DFT results

Q: What does HISS give for an O vacancy near the interface of amorphous Al2O3 on bixbyite In2O3(001) (5.2 Å into the amorphous Al2O3 from interface 1, at a site bonded to 3 Al) (remark: one site in one model; shallow levels aren't counted; the defect moves or rebonds away from this site; a nearby site is lower; a lower state of another sort isn't counted; a lower structure may be missing)?
A: The energetically favoured defect charge with the Fermi level at the VB edge of bixbyite-type In2O3 is 2 e and the energetically favored defect charge for a Fermi energy at the bottom of the bixbyite In2O3 conduction band is 1 e.